trigonal TiVNbN3 (space group P3m1, No. 156) | DFT-PBEsol | ρ_calc 6.851 g cm⁻³ | average nearest-neighbor distance 2.096 Å | cell parameter a 2.974 Å | lattice parameter c 7.394 Å | average distance from the Nb site to its 6 nearest neighbors 2.177 Å
triclinic MnZnF4 (space group P1, No. 1) | DFT-HSE06 (remark: not the ground state) | ρ_calc 4.413 g cm⁻³ | average nearest-neighbor distance 2.038 Å | cell parameter a 7.114 Å | length of lattice vector b 7.205 Å | lattice parameter c 7.532 Å